DFT results

1. ordered PdGe₀.₅Si₀.₅ (Cm): PBEsol theoretical energy band gap 0.00 eV